Simulation summary

With DFT-r2SCAN, we obtain for Mg2TiPd3 (P4/mmm) a permittivity at 633 nm (ε1) of -5.4 and a permittivity at 633 nm (ε2) of 17.
Calculations on La2RhIr3Si4 (P-4m2) with DFT-r2SCAN yield a reflectance (450 nm) of 41 %, a reflectance (550 nm) of 49 %, a reflectance (633 nm) of 50 % and a reflectance (650 nm) of 51 %.
Calculations on Sr2Ir3In5 (Cmc21) with DFT-r2SCAN yield a states at the Fermi level of 0.47 per eV per atom.
Calculations on C15H9BrCrO3 (P-1) with r2SCAN+rVV10 yield an electron density of states mass of 3.5 m_e, an effective density of conduction states at 300 K of 1.6e+20 per cm³, a distance to the next conduction band of 0.08 eV, a hole density of states mass of 19 m_e, an effective density of valence states at 300 K of 2e+21 per cm³ and a distance to the next valence band of 0.00 eV.
With r2SCAN+rVV10, we obtain for Cs3LaNd2Se6 (C2/m) a nearest neighbours (Nd–Se) of 2.98 Å, a nearest neighbours (La–Se) of 3.02 Å and a nearest neighbours (Cs–Se) of 3.58 Å.
With DFT-r2SCAN, we obtain for Y2Pt4ZnSi3 (P-4m2) a volume of 17 Å³/atom.
Calculations on Zn4B2S6O25 (P-3) with DFT-r2SCAN yield a mean Bader basin volume (Zn) of 8.8 Å³, a mean Bader basin volume (B) of 1.1 Å³, a mean Bader basin volume (S) of 3.4 Å³ and a mean Bader basin volume (O) of 14.3 Å³.
Calculations on Mg2SnCl6 (P-31m) with DFT-HSE06 yield a theoretical band gap of 4.4 eV.